Q: What does r2SCAN meta-GGA give for a neutral platinum-on-tantalum antisite (Pt_Ta) in Ta2Pt9Ni (P4/mmm, no. 123) (vs. pure elements, 24 atoms/cell)?
A: The formation energy is 3.18 eV.

Task: estimate the PET-OMat-S (machine-learned potential) result for a neutral arsenic interstitial (As_i) in Ga6Al2N5As3 (P1, no. 1) (vs. pure elements, 32 atoms/cell).
Answer: formation energy 2.45 eV